Simulation summary

[MACE-MPA-0 (machine-learned potential)] tetragonal SrPd₃Ga (space group P4/nmm): elastic stiffness constant C44 = 32.45 GPa, maximum zone-centre vibrational frequency of the computational cell = 255.8 cm^-1, polycrystalline Poisson's ratio ν (Hill average) = 0.344, isotropic aggregate VP = 3.829 km/s, transverse wave speed cT in a polycrystalline solid = 1.867 km/s, Debye temperature ΘD from the average sound velocity = 228.7 K